At the HSE06 on r²SCAN geometries level, a Ga atom (bonded to 4 O; 2.98 Å from the defect) at interstitial H (charge +1; as a hydroxyl; nearest metals Zn at 2.4 Å, In at 2.7 Å, Zn at 2.9 Å, Ga at 3.0 Å and Zn at 3.0 Å) in amorphous InGaZnO4 (cooled at 3 K/ps) (remark: such values missed their lab check; a learned potential made the glass; includes a lasting rearrangement of the glass) shows a ⁷¹Ga quadrupolar coupling constant C_Q of -24.6 MHz.
At the RPBE//r²SCAN+rVV10 level, the reaction O-SiH2(NEt2)* + O → O-SiH(NEt2)* + OH (hydrogen abstraction by a radical; following O-H* + SiH2(NEt2)2 → O-SiH2(NEt2)* + HNEt2; the grafted Si is bonded to one O of the surface) on SiO$_2$(101) surface (α-cristobalite) bearing 4.9 OH/nm² as single silanols (1.63 nm² simulation cell) (remark: not checked against measurements) shows an adsorption energy prior to reaction, negative for binding of 0.10 eV and a reaction energy from separated reactants to separated products of -0.66 eV.